With r²SCAN+rVV10, we obtain for the reaction ZrH3* + F* → ZrH3F(g) at the added Zr atom (originally bonded to 6 F) on β-ZrF$_4$(100) plus one ZrF$_4$ formula unit (surface unit cell of 1.54 nm²) (remark: not checked against measurements) an energy required for desorption of the etch product of 2.97 eV. With rev-vdW-DF2//r²SCAN+rVV10, we obtain for the reaction Hf(THF)2* + 4 F* → Hf vacancy + HfF4(THF)2(g) at a top Hf atom (originally bonded to 6 F; already out on the surface, 6.3 Å from its lattice site) on fluorinated monoclinic HfO$_2$(-111) surface at a F coverage of 18.3 nm⁻² (reconstructed surface, 1.31 nm² cell) (remark: not checked against measurements; the surface has many rebuilt forms, and lower ones may exist; the surface is metastable, as it has a lower form) an energy required for desorption of the etch product of 3.15 eV. Calculations on the reaction Sn(NH2)4* → Sn vacancy + Sn(NH2)4(g) at a top Sn atom (originally bonded to 5 O and 1 F) on SnO$_2$(110) (rutile, fluorinated, F coverage 9.3 nm⁻²) (surface unit cell of 1.29 nm²) with rev-vdW-DF2//r²SCAN+rVV10 (remark: not checked against measurements; a state is an ion pair, not a neutral adsorbed molecule; a state may be metastable; sensitive to the slab's thickness) yield an energy required for desorption of the etch product of 3.62 eV. Calculations on the reaction AlH2* + F* → Al vacancy + AlH2F(g) at a top Al atom (originally bonded to 6 F) on alpha-AlF$_3$ (01-12), 6-fold coordinated site (surface unit cell of 1.92 nm²) with RPBE//r²SCAN+rVV10 (remark: not checked against measurements) yield an energy required for desorption of the etch product of 2.90 eV.